Computed values

When Hf0.5Zr0.5O2 with the monoclinic P21/c structure and dual cation substitution by In (12.5%) and Ta (12.5%) (no applied stress, one SQS realization with cell contents Hf12Zr12In4Ta4O64) is calculated with HSE06 hybrid DFT (remark: not checked against measurements), the shortest edge length of the pseudo-cubic unit cell is 5.129 Å, the intermediate axis length of the pseudocubic unit cell is 5.167 Å and the longest pseudocubic lattice constant is 5.317 Å. We ran r2SCAN+rVV10 on 6.25 cat.% Y-doped tetragonal (P42/nmc) ZrO2 with charge-compensating vacancies on 1.56% of the oxygen sites and the dopants filling consecutive cation planes perpendicular to the c axis of the polar phase (supercell of Zr30Y2O63, σij = 0 for all components) and found that its shortest edge length of the pseudo-cubic unit cell is 5.097 Å, its intermediate axis length of the pseudocubic unit cell is 5.101 Å and its longest pseudocubic lattice constant is 5.185 Å. When La/Ta co-doped orthorhombic Pbcn HfO2 with 12.5% La and 12.5% Ta on the cation sites (no applied stress, one SQS realization with cell contents Hf24La4Ta4O64) is calculated with r2SCAN meta-GGA (remark: not checked against measurements), the shortest edge length of the pseudo-cubic unit cell is 4.996 Å, the intermediate axis length of the pseudocubic unit cell is 5.247 Å and the longest pseudocubic lattice constant is 5.707 Å. We ran DFT (PBEsol) on Hf0.5Zr0.5O2 with the monoclinic P21/c structure, Gd acceptors on 6.25% of the cation sublattice, O-site vacancies (1.56%) providing charge compensation (-2% biaxial strain relative to the polar phase's (001) plane, lowest-energy orientation for this phase, one Hf15Zr15Gd2O63 SQS cell) (remark: not checked against measurements) and found that its shortest edge length of the pseudo-cubic unit cell is 4.951 Å, its intermediate axis length of the pseudocubic unit cell is 5.154 Å and its longest pseudocubic lattice constant is 5.397 Å.